Simulation summary

Formula, Space group, System, Method, Atomic volume [Å³ per atom]
SnY4S7, P-3m1, external pressure of 0.5 GPa, r2SCAN+rVV10, 24.9